Simulation summary

crystal	case	method	remark	result
amorphous Si3N4 with surface densities of 4.3 NH2 and 4.3 NH per nm²	reaction N-H* + Ni(dmap)2 → N-Ni(dmap)* + Hdmap (Ni(dmap)2 = bis(1-dimethylamino-2-propoxo)nickel), supercell area 2.33 nm², p_gas = 10 Pa	transition-state theory on ωB97M-V//r²SCAN+rVV10	r2SCAN+rVV10 missed its lab check on sticking probabilities; a lower, reacted state exists; a structure isn't fully relaxed; an upper limit; its edge-sharing tetrahedra may be unusually reactive; its electronic state is in doubt; one patch of a glass that a learned potential made; the slab has a lower form	log10 of the site-normalized net reaction rate in s⁻¹ at 150 °C, with competing channels neglected -1.6; log10 of the site-normalized net reaction rate in s⁻¹ at 250 °C, with competing channels neglected -0.3; log10 of the site-normalized net reaction rate in s⁻¹ at 350 °C, with competing channels neglected 0.1; log10 of the site-normalized net reaction rate in s⁻¹ at 450 °C, with competing channels neglected 0.1
bare Cu(111)	reaction Ru(tmm)(CO)3 → C7H5O3Ru* + H* (by C-H scission; Ru(tmm)(CO)3 = tricarbonyl(trimethylenemethane)ruthenium), 0.88 nm² cell, gas at 10 Pa	transition-state theory on rev-vdW-DF2//r²SCAN+rVV10	this method missed its lab check on sticking probabilities; a lower, reacted state exists; assumes that the H is carried off	log10 of the site-normalized net reaction rate in s⁻¹ at 150 °C, with competing channels neglected -5.7; log10 of the site-normalized net reaction rate in s⁻¹ at 250 °C, with competing channels neglected -4.7; log10 of the site-normalized net reaction rate in s⁻¹ at 350 °C, with competing channels neglected -4.0; log10 of the site-normalized net reaction rate in s⁻¹ at 450 °C, with competing channels neglected -3.5
O-precovered W(110) (θ = 0.5 ML, threefold hollows, 2×1 structure)	reaction MoCl5 → MoCl4* + Cl* at a full inhibitor layer of butanethiol (bound by BuSH → C4H9S* + ½ H2; 5.3 per nm²), less one molecule per cell,, supercell area 1.70 nm², p_gas = 10 Pa	transition-state theory on r²SCAN+rVV10	not checked against measurements; a product has no bond to the surface, and might desorb; an unconfirmed saddle; each molecule is taken to wait as the bound ion; the adsorbed precursor is ionized, so this holds only at about one per cell; the product can fall back, so it assumes a further step that takes 1 s; the reference layer relaxed to a lower form; with estimated vibrations	log10 of the site-normalized net reaction rate in s⁻¹ at 250 °C, with competing channels neglected -1.4; log10 of the site-normalized net reaction rate in s⁻¹ at 400 °C, with competing channels neglected -1.5; log10 of the site-normalized net reaction rate in s⁻¹ at 550 °C, with competing channels neglected -3.4
a-Al2O3 (7.2 OH/nm²)	H2 adsorbed on a full inhibitor layer of trimethoxy(phenyl)silane (bound by SiPh(OMe)3 + H* → SiC8H11O2* + CH4O; 1.8 per nm²), 1.11 nm² supercell	ωB97M-V//r²SCAN+rVV10	r2SCAN+rVV10 missed its lab check on layers' densities and losses; one patch of a glass that a learned potential made; the slab has a lower form	adsorption energy of the intact molecule, negative when bound -0.12 eV
a-HfO2 (6.7 OH/nm²)	reaction O-H* + HfCl4 → O-HfCl3* + HCl at a full inhibitor layer of butanoic acid (bound by nPrCOOH + OH* → C4H7O2* + H2O; 5.0 per nm²), 1.19 nm² supercell	HSE06-D3(BJ)//r²SCAN+rVV10	not checked against measurements; a lower path may exist; from a constrained structure, not a true saddle; one patch of a glass that a learned potential made	ΔE_TS (vs. separated reactants) 2.74 eV; activation barrier relative to the adsorbed state 3.29 eV; change in transition-state energy due to the inhibitor (inhibited − uninhibited, most favorable site on each) 4.50 eV
(NH2 + H)/Si(100)-(2×1) (1 NH2 and 1 H per dimer, all NH2 on the same side of the row)	reaction [C4H9S]* + Ru(tmm)(CO)3 → [C4H9S]Ru(tmm)(CO)2* + CO (Ru(tmm)(CO)3 = tricarbonyl(trimethylenemethane)ruthenium) at a full inhibitor layer of butanethiol (bound by BuSH + NH2* → C4H9S* + NH3; 3.4 per nm²), supercell area 1.18 nm², p_gas = 10 Pa	transition-state theory on rev-vdW-DF2//r²SCAN+rVV10	not checked against measurements; a spectator ligand has slipped on or left its metal; an unconfirmed saddle; with estimated vibrations	Arrhenius activation energy at 250 °C, relative to the adsorbed state 2.12 eV; common logarithm of the forward reaction rate coefficient (per second, from the adsorbed state) at 250 °C -6.7; common logarithm of the rate coefficient for the reverse process (per second) at 250 °C 4.0; log10 of the fraction of impinging molecules that react at 250 °C -21.5
clean TiN(100) surface	reaction [C4H7O2]* + MoO2Cl2 → Cl* + [C4H7O2]MoO2Cl* at a full inhibitor layer of butanoic acid (bound by nPrCOOH → C4H7O2* + ½ H2; 5.6 per nm²), less one molecule per cell,, 1.78 nm² supercell	r²SCAN+rVV10	not checked against measurements; in the adsorbed product the ligand only bridges to the surface	energy of the adsorbed products relative to the separated reactants -2.17 eV
H/Ru(0001) (θ = 1 ML, fcc hollows)	reaction MoOCl4 → MoCl4* + O*, 1.01 nm² supercell	optB88-vdW//r²SCAN+rVV10	r2SCAN+rVV10 missed its lab check on barriers	ΔE_TS (vs. separated reactants) 0.77 eV
(101)-oriented α-cristobalite SiO2 capped with 4.9 Cl atoms per nm² of surface	(cyclopentadienyl)tris(dimethylamido)hafnium adsorbed, supercell area 1.63 nm², p_gas = 10 Pa	transition-state theory on r²SCAN+rVV10	not checked against measurements	log10 of the equilibrium fractional coverage by the intact molecule at 250 °C, ignoring reactions -9.3
hydroxylated (0001) surface of wurtzite ZnO with 5.6 bridging OH groups per nm²	MoO2Cl2 adsorbed on a full inhibitor layer of butanethiol (bound by BuSH + OH* → C4H9S* + H2O; 5.5 per nm²), less one molecule per cell,, 1.44 nm² supercell	HSE06-D3(BJ)//r²SCAN+rVV10	not checked against measurements; it binds more strongly between the inhibitors; the polar slab has an unscreened field	adsorption energy of the intact molecule, negative when bound -0.47 eV
disordered RuO2 layer on Ru(0001), with 3.8 OH per nm² (a model of ruthenium's native oxide)	reaction O-H* + HfCpCl3 → O-Hf(C5H5)Cl2* + HCl (HfCpCl3 = trichloro(cyclopentadienyl)hafnium), 1.57 nm² cell	rev-vdW-DF2//r²SCAN+rVV10	r2SCAN+rVV10 missed its lab check on barriers; a higher saddle may lie on the way; a structure isn't fully relaxed; includes a change of the surface's moments; its electronic state is in doubt; one patch of a glass that a learned potential made; other bonds change too	activation barrier relative to the adsorbed state 1.42 eV
amorphous MoO3 slab with a surface OH density of 4.1 per nm², modeling the native oxide on molybdenum	tricarbonyl(trimethylenemethane)ruthenium adsorbed on a full inhibitor layer of pyridine (bound by pyridine → C5H4N* + H*; 2.0 per nm²), 1.46 nm² supercell	r²SCAN+rVV10	a structure isn't fully relaxed; one patch of a glass that a learned potential made	nearest-neighbor distance from the molecule's C to surface H 2.31 Å; precursor Ru height relative to the top of the undisturbed layer (highest heavy atom) 0.0 Å; Bader charge of the adsorbate 0.01 e